Calculated properties

Crystal & Case & Method & Remark & Result \\
\hline
non-crystalline Ga-Zn oxide of metal composition Ga:Zn = 2:1 & Ga atom (bonded to 4 O; 3.50 Å from the defect) at interstitial H (charge -1; as H on metal; nearest metals Ga at 1.6 Å, Zn at 1.8 Å, Zn at 3.0 Å, Ga at 3.4 Å and Ga at 3.4 Å) & r2SCAN meta-GGA & such values missed their lab check; a learned potential made the glass; usually not the lowest form at this charge & ⁷¹Ga quadrupole coupling constant (C_Q) 18.2 MHz; asymmetry parameter η of the electric field gradient tensor 0.86 \\
clean Si(001)-2×1 & band of the bend of SiH bonded to Ge and two Si (2 modes per cell) at the reacting site after the step SiH3CH3(g) → SiH2CH3* + H* (at the two atoms of one dimer (bare Si and bare Ge)), 2.4 nm² cell & rev-vdW-DF2 & not checked against measurements; the product may have lower forms & IR intensity per cell with the field normal to the surface 0.4 km/mol \\